Calculated properties

With HSE06, we obtain for CaMn2Sb2 [P-3m1, #164] (using the CaMn2Bi2 cell parameters) a magnetic moment per atom of 2.0 μ_B/atom.
Calculations on Hf4Ru3Zn [P4/mmm, #123] (using the Hf4Fe3Zn cell parameters) with GGA-PBEsol yield an electronic DOS in a window of about ±0.2 eV centered on the Fermi energy of 0.253 states/eV per atom, a G_VRH of 111.0 GPa, a Young's modulus E in the Hill approximation of 290.1 GPa, an elastic stiffness c11 of 433.8 GPa, an elastic stiffness c12 of 171.1 GPa and an elastic stiffness c13 of 178.1 GPa.
Calculations on BaLaZnNbO6 [P1, #1] (uniaxially strained by -3% along [001], zero transverse strain) with MACE-MPA-0 (machine-learned potential) yield a strain energy of 9.143 meV per atom and an applied uniaxial stress (σ > 0 for tension) of -7.348 GPa.
With r²SCAN, we obtain for Y4Au2ZnGa [R-3m, #166] a ρ_calc of 7.956 g/cm3, a mean nearest-neighbour distance of 3.057 Å, an a-axis length of 5.060 Å, a c lattice constant of 24.98 Å and an average distance from the Au site to its 14 nearest neighbors of 3.314 Å.
Calculations on MgGeH6 [R-3, #148] with WC yield an average volume per atom of 9 Å^3/atom.
Calculations on selenious anhydride (SeO2) [P21, #4] with rev-vdW-DF2 yield an enthalpy of formation of -0.8 eV/atom. When SeO2 (P42/mbc) is measured, the formation enthalpy is -226 kJ/mol.
With PBEsol+SOC, we obtain for Ag4Fe2Sn2Se7S [Pm, #6] (P = 4 GPa) a magnetic moment per atom of 0.0 μ_B/atom.
With r²SCAN, we obtain for MoRh6Sn [P4/mmm, #123] ((001) biaxial strain, ε = +1%) an electronic DOS in a window of about ±0.2 eV centered on the Fermi energy of 0.604 states/eV per atom, a strain energy of 3.357 meV per atom and an average in-plane normal stress (+ tensile, − compressive) of 3.765 GPa.
With GGA-PBEsol, we obtain for PbHg3Te4 [P-43m, #215] an enthalpy of formation of -0.1 eV/atom.
Calculations on InSiO3 [P-31m, #162] (using the InGeO3 cell parameters) with DD-r²SCANH yield a calculated electronic band gap of 3.4 eV.
Calculations on ordered Hf0.2Ti0.8C [R-3m, #166] with optB88-vdW yield an electronic DOS in a window of about ±0.2 eV centered on the Fermi energy of 0.148 states/eV per atom.
Calculations on ScRh3Co3Ge4 [P-6m2, #187] with GGA-PBE yield an a-axis length of 7.112 Å and a c lattice constant of 3.594 Å.
Calculations on C12H6N2O2S2 [P21/c] (at 6 GPa) with GW (G0W0 from r²SCAN) yield a calculated electronic band gap of 1.9 eV.
Calculations on CdSc4Ir2 [R-3m, #166] with rMS-RPBEl yield an enthalpy of formation of -0.6 eV/atom.
Calculations on PbOsF6 [R-3, #148] with r²SCAN (remark: doubtful: the run may have ended in a false, metastable or unconverged electronic or spin state) yield a lowest Γ-point phonon frequency excluding acoustic modes (imaginary reported as negative) of -950.5 cm-1.
With HSE06@PBE, we obtain for a nanosheet of stannic sulfide (SnS2) (in-plane strain: -2.4%, biaxial) an E_vac − E_VBM of 7.2 eV.
Calculations on HgZnSSe [P63mc, #186] with GGA-PBEsol yield an elastic stiffness c33 of 113.5 GPa, an elastic stiffness c44 of 17.33 GPa, a median optical transition energy of 3.854 eV, a Voigt-Reuss-Hill Poisson ratio ν_VRH of 0.350, an aggregate compressional wave velocity V_P of 3.694 km/s and a polycrystalline transverse sound velocity of 1.776 km/s.
With MACE-MPA-0 (machine-learned potential), we obtain for SrNiGa6 [P4/mmm] (remark: without LO-TO splitting) a highest Γ-point phonon frequency of 227 cm-1.
With GGA-PBEsol, we obtain for Sc4In3N7 [I4/mmm, #139] (I4/mmm atomic arrangement with 57% mixed pairs) a hole effective mass m_h* harmonically averaged over directions of 0.540 m_0 and an energy relative to the I4mm ordering of 19.91 meV per atom.
Calculations on ReMo2Se4Te2 [P3m1, #156] with rev-vdW-DF2 yield an enthalpy of formation of -0.3 eV/atom.
With RPA@r²SCAN, we obtain for MgNbOsAl [F-43m, #216] (remark: doubtful: it includes the strain energy of another functional's geometry) an enthalpy of formation of -0.3 eV/atom.
With GGA-PBEsol, we obtain for ordered Si0.25Ge0.75 [R3m, #160] an enthalpy of formation of 0.0 eV/atom.
With MACE-MPA-0 (machine-learned potential), we obtain for Ca2BiI [Imma, #74] a G_VRH of 15.08 GPa, a Young's modulus E in the Hill approximation of 38.89 GPa, a highest Γ-point phonon frequency of the simulation cell of 203.5 cm-1, an energy relative to the R-3m ordering of 38.42 meV per atom, a Voigt-Reuss-Hill Poisson ratio ν_VRH of 0.290 and an aggregate compressional wave velocity V_P of 3.244 km/s.
With r²SCAN, we obtain for VFe2C [Pna21, #33] (uniaxial strain ε = -2.25% along [100]) (remark: doubtful) a magnetic moment per atom of 0.8 μ_B/atom.